LDA (VWN) gives AuCu2Bi3 (space group P-3m1) (at the lattice parameters of AuCu2Sn3) a DOS within ~0.4 eV of EF of 0.384 states/eV per atom.

DFT-LDA predicts that Co3Ni2Cu3Al8 (space group Pmm2) has a DOS within ~0.4 eV of EF of 0.409 states/eV per atom and a spin polarization ratio near the Fermi energy of 1.80 %.

GGA-PBE predicts that Pt4Ni4GeSi7 (space group Pm) has a DOS within ~0.4 eV of EF of 0.322 states/eV per atom.

TPSS predicts that Nb2MoReS8 (space group Pmm2) has a DOS within ~0.4 eV of EF of 0.242 states/eV per atom.

r2SCAN meta-GGA predicts that Zn6B2C3O3 (space group Pmm2) has a DOS within ~0.4 eV of EF of 0.163 states/eV per atom.

PBE+D3(BJ) gives ScB5N6 (space group P3m1) (on the lattice of AlB5N6) (remark: doubtful) a DOS within ~0.4 eV of EF of 0.102 states/eV per atom.

vdW-DF2 gives VW2NbS8 (space group P3m1) (+2.25% equibiaxial strain in (0001), other strain components zero) (remark: doubtful: the average over energy may be far from the value at the Fermi level itself, and can even change the other way) a DOS within ~0.4 eV of EF of 0.305 states/eV per atom and a spin polarization ratio near the Fermi energy of -14.42 %.

GGA-PBE gives HfZrGe2Se8 (space group C222) (at the lattice parameters of HfZrTi2Se8) a DOS within ~0.4 eV of EF of 0.535 states/eV per atom.

PW91 gives ZrNbO4 (space group P21) (remark: doubtful) a DOS within ~0.4 eV of EF of 0.407 states/eV per atom.

r2SCAN meta-GGA gives Cr3Hf2ZrN6 (space group Amm2) ([010]–[100] shear strain: +4.5%) a DOS within ~0.4 eV of EF of 0.279 states/eV per atom, a spin polarization ratio near the Fermi energy of 13.53 % and a highest spin moment of any atom of 2.868 Bohr magnetons.

GFN1-xTB (tight binding) predicts that HfSi5C4Ge2 (space group Pmm2) (+0.8% (100) biaxial strain) has a DOS within ~0.4 eV of EF of 0.134 states/eV per atom.

r2SCAN meta-GGA gives MnCoSn2 (space group P2/m) a DOS within ~0.4 eV of EF of 0.589 states/eV per atom, a spin polarization ratio near the Fermi energy of -13.94 % and a highest spin moment of any atom of 3.321 Bohr magnetons.

LAK gives V3Al2N (space group P4132) (+3% equibiaxial strain in (001), other strain components zero) a DOS within ~0.4 eV of EF of 0.573 states/eV per atom.

r2SCAN meta-GGA gives Pt2Pd2GeSi (space group Cm) (-1.2% strain applied along the [010] axis) a DOS within ~0.4 eV of EF of 0.305 states/eV per atom, a strain energy per atom of 0.702 meV atom⁻¹ and a uniaxial normal stress (compression negative) of -1.304 GPa.

GGA-PBE predicts that Sc12MnCoTe4 (space group P-62m) (under an applied pressure of 4 GPa) has a DOS within ~0.4 eV of EF of 0.981 states/eV per atom.

r2SCAN+D3(BJ) predicts that B2NSb (space group Amm2) has a DOS within ~0.4 eV of EF of 0.339 states/eV per atom.

GGA-PBEsol predicts that Sb2S (space group Cmce) has a DOS within ~0.4 eV of EF of 0.467 states/eV per atom.

r2SCAN+rVV10 gives Pd3Ni5Si8 (space group Cm) (+3% strain applied along the [001] axis) a DOS within ~0.4 eV of EF of 0.307 states/eV per atom.

PBEsol+SOC predicts that PdSe2 (space group Pa-3) (-3% strain applied along the [111] axis) has a DOS within ~0.4 eV of EF of 0.560 states/eV per atom.

PBE+D3(BJ) predicts that TaWSe4 (space group C2/m) (uniaxial [001] strain of +3%, laterally clamped) (remark: doubtful) has a DOS within ~0.4 eV of EF of 0.451 states/eV per atom.

GGA-PBE predicts that HfZr2VTe8 (space group P3m1) has a DOS within ~0.4 eV of EF of 0.470 states/eV per atom, a spin polarization ratio near the Fermi energy of 36.10 % and a highest spin moment of any atom of 1.453 Bohr magnetons.

MS2 gives Sn (space group Immm) (under an applied pressure of 1 GPa) a DOS within ~0.4 eV of EF of 0.498 states/eV per atom.

GGA-PBEsol predicts that WMoC (space group Pnc2) (+3% uniaxial strain along [100], other dimensions held) has a DOS within ~0.4 eV of EF of 0.533 states/eV per atom, a strain energy per atom of 17.64 meV atom⁻¹ and a uniaxial normal stress (compression negative) of 15.11 GPa.

SCAN gives MnFe2Pt2Ni7 (space group Pmmm) (at the lattice parameters of MnFe2Co2Ni7) a DOS within ~0.4 eV of EF of 0.534 states/eV per atom, a spin polarization ratio near the Fermi energy of -33.87 % and a highest spin moment of any atom of 3.702 Bohr magnetons.

DFT-LDA predicts that MgCuO2 (space group P4mm) (remark: doubtful: it relaxed to a cell whose proportions differ from the given one's by over 8%) has a DOS within ~0.4 eV of EF of 0.362 states/eV per atom.

GGA-PBE predicts that MnPt6Si (space group P4/mmm) (remark: not the ground state) has a DOS within ~0.4 eV of EF of 0.669 states/eV per atom.

PBE+D3(BJ) predicts that SnMoS4 (space group P21/m) (-0.5% biaxial strain in the (001) plane) has a DOS within ~0.4 eV of EF of 0.253 states/eV per atom, a strain energy per atom of 0.597 meV atom⁻¹ and a mean in-plane stress σ∥ (positive = tensile) of -0.928 GPa.

MS2 gives HfMoN2 (space group P-6) a DOS within ~0.4 eV of EF of 0.171 states/eV per atom.

r2SCAN meta-GGA gives NbMo2ReS8 (space group P-6m2) (-1% (0001) biaxial strain) a DOS within ~0.4 eV of EF of 0.330 states/eV per atom, a spin polarization ratio near the Fermi energy of 30.47 % and a highest spin moment of any atom of 0.709 Bohr magnetons.

r2SCAN+rVV10 predicts that Te2MoS9 (space group Cmmm) has a DOS within ~0.4 eV of EF of 0.586 states/eV per atom.

optB86b-vdW gives TiMo2SnTe8 (space group C2/m) a DOS within ~0.4 eV of EF of 0.572 states/eV per atom.

GGA-PBE predicts that CoCuZn4Hg4 (space group Cmm2) (-2.4% strain applied along the [100] axis) has a DOS within ~0.4 eV of EF of 0.300 states/eV per atom, a strain energy per atom of 2.463 meV atom⁻¹ and a uniaxial normal stress (compression negative) of -1.641 GPa.